DFT results

DFT-LDA predicts that a thin (101)-oriented layer of GeO$_{2}$ (about 7 Å thick, with sulfur in place of the outermost oxygen) has an ionization energy of 6.40 eV.

PBEsol+D3 gives a (11-20) slab of InGaSb$_{2}$ (space group P3m1) (9.1 Å thin film) an ionization energy of 4.68 eV.

r2SCAN meta-GGA gives the (010) surface of LiC (space group Immm) (7.2 Å film) an ionization energy of 6.42 eV.

r2SCAN meta-GGA gives a two-dimensional crystal of Hf$_{2}$ZrPtS$_{8}$ an ionization energy of 6.52 eV.

PBE+D3(BJ) predicts that a thin (110)-oriented layer of TlAs (approximately 9 Å thick) has an ionization energy of 4.66 eV.

DFT-LDA predicts that a (001) slab of rock-salt SnTe (12.6 Å thin film) has an ionization energy of 4.31 eV.

GGA-PBEsol predicts that a (010) slab of gamma-AlH$_{3}$ (3.7 Å thin film) has an ionization energy of 6.11 eV.

r2SCAN+rVV10 gives a two-dimensional crystal of WMo$_{3}$O$_{12}$ (space group Amm2) (2 layers thick) (remark: doubtful) an ionization energy of 8.08 eV.

HSE06@PBE predicts that a (110) slab of B3 ZnO (9.8 Å thin film) has an ionization energy of 7.50 eV. In experiments on ZnO (P63mc), the ionisation energy is 7.4 eV.

HSE06@PBE gives a (100) slab of KAlF$_{4}$ (space group I-4m2) (7.3 Å thin film) an ionization energy of 10.93 eV.

GGA-PBEsol predicts that a (100) slab of MgZn$_{4}$O$_{5}$ (space group I-4) (7.2 Å thin film) has an ionization energy of 6.01 eV.

DFT-LDA predicts that a (11-20) slab of GaAlSb$_{2}$ (space group R3m) (8.6 Å thin film) has an ionization energy of 4.88 eV.